Calculated properties

Crystal, Symmetry, Case, Functional, Remark, Cleaving energy [J m-2]
monoclinic NbWSe₄, C2/m, "2D form, N = 2 layers", PBE+D3(BJ), -, 0.63
tetragonal CuSnO₂, P4mm, "2D form, layer number N = 1", PBE+D3(BJ), doubtful, 0.38
monoclinic HfZrS₃Te, Cm, "2D form, N = 2 layers", rVV10, -, 0.36
orthorhombic CrGaS₂Br₂, Pmm2, "2D form, layer number N = 1", LDA, -, 0.16
monoclinic Ta₂PdSe₆, C2/m, "2D form, N = 2 layers", r²SCAN+D3(BJ), -, 0.44
orthorhombic MgAu₂SiS₄, Pmn2₁, "2D form, N = 2 layers", PET-MAD-S 1.6+D3(BJ) (machine-learned potential), -, 0.42
ZrSSe, P3m1, "sheet, 1 layer", PBE+D3(BJ), -, 0.42
rhombohedral BiAsSe₂Te, R3m, "2D form, N = 3 layers", PBE+D3(BJ), -, 0.44